Calculated properties

According to r2SCAN, half-Heusler MgCuSb has an a-axis length of 6.186 angstrom. In the lab, it shows a = 6.164 Å (cubic). At the HSE06-D3//r²SCAN+rVV10 level, acetylacetone (enol) adsorbed on aminated monoclinic HfO2(001), with 3.8 bridging NH2 and 3.8 bridging OH per nm² (coverage 0.95 per nm², reacted: split into C5H7O2 (on Hf) and H (on N), 1 O-H bond opened) (remark: not checked against measurements; the surface is metastable, as it has a lower form; other products may be lower) shows an energy change on reactive adsorption of the gas-phase molecule (negative if exothermic) of -1.80 eV. According to ωB97X-D3(BJ), gaseous Sb(SiH3)3 (name: tris(silyl)antimony) has a Hirshfeld atomic charge of Sb of 0.00 e and a Hirshfeld charge on each silyl ligand of 0.00 e. According to PBEsol + a Boltzmann size-effect model, α-Ti (space group P63/mmc) ((10-11) top surface, current along [-12-10], single crystal with fully diffuse surfaces) (remark: the lattice has imaginary phonons at 295 K in one or more functionals) has a 295 K resistivity of a 5 nm-thick film of 60.5 μΩ cm, a 295 K resistivity of a 10 nm-thick film of 54.4 μΩ cm and a 295 K resistivity of a 20 nm-thick film of 51.5 μΩ cm. According to ωB97M-V//ωB97X-D3(BJ), electron-attachment-induced dissociation of gaseous TiBr into Br⁻ and a neutral titanium atom (remark: not checked against measurements; a ground state's spin is unsure) has a 0 K thermochemical limit for the reaction of 0.38 eV. According to PBEsol, gallium (space group Cmce) (r2SCAN cell and atomic positions, with b > c > a) has a Sharvin conductance per unit area through the (001) plane of 0.366 ×10¹⁵ S/m², a Sharvin conductance per unit area through the (100) plane of 0.642 ×10¹⁵ S/m², a Sharvin conductance per unit area through the (010) plane of 0.231 ×10¹⁵ S/m², a Sharvin conductance per unit area through the (110) plane of 0.579 ×10¹⁵ S/m², a Sharvin conductance per unit area through the (101) plane of 0.535 ×10¹⁵ S/m² and a Sharvin conductance per unit area through the (011) plane of 0.338 ×10¹⁵ S/m². According to scalar-relativistic r²SCAN, the magnesium–bromine neutral-atom pair in isolation (lowest state found, φ defined by V(r) = (Z_1Z_2e²/4πε_0r)φ(r)) (remark: not checked against measurements) has a screening function at r = 0.2 Å of 0.266, a screening function at r = 0.25 Å of 0.209, a screening function at r = 0.3 Å of 0.164, a screening function at r = 0.35 Å of 0.130, a screening function at r = 0.4 Å of 0.105 and a screening function at r = 0.45 Å of 0.0859. At the PBEsol + Boltzmann transport with a constant mean free path level, SrNi2Ge (space group P63/mmc) (cell and coordinates from the r²SCAN meta-GGA) (remark: the same calculation in r2SCAN missed its lab check; so anisotropic that a polycrystal's value can lie far from the mean) shows an ordinary Hall coefficient R_0 at 295 K in a weak field parallel to a (negative for electron-like carriers) of -1.14 ×10⁻¹⁰ m³/C, a normal Hall coefficient at 295 K in a weak magnetic field parallel to c (negative for n-type conduction) of 0.583 ×10⁻¹⁰ m³/C and an ordinary Hall effect (OHE) coefficient averaged over orientations at 295 K (weak field, negative for electrons) of -0.565 ×10⁻¹⁰ m³/C.